Simulation summary

With HSE06, we obtain for InB3N4 in R3m a theoretical band gap Eg of 1.1 eV.

In experiments on WC (P-6m2), the band gap is 0 eV (a metal, no gap). Calculations on hexagonal WC in No. 187 with SOGGA yield a theoretical band gap Eg of 0.0 eV.

Calculations on C12H4I4O2S4 in No. 2 (1.5 GPa) with HSE06+D3(BJ) yield a theoretical band gap Eg of 0.0 eV.

With AM05, we obtain for HfTiV2N4 in Pmm2 (+1.6% uniaxial strain along [001]) a theoretical band gap Eg of 0.0 eV.

With r2SCAN-L, we obtain for Sc4FeZn in No. 123 a theoretical band gap Eg of 0.0 eV.

Calculations on PdAgSn6 in No. 2 (using the PdNiSn6 cell parameters) with HSE06 yield a theoretical band gap Eg of 0.0 eV.

Measurements on unstrained SnSe (orthorhombic, Pnma) find a band gap of 0.9 eV. Calculations on SnSe in P21/m (-3% uniaxial strain along [100], other dimensions held) with HSE06 yield a theoretical band gap Eg of 0.6 eV.

Calculations on In3P2As in P-4m2 (P-4m2 order with 44% unlike pairs) with HSE06 yield a theoretical band gap Eg of 1.0 eV.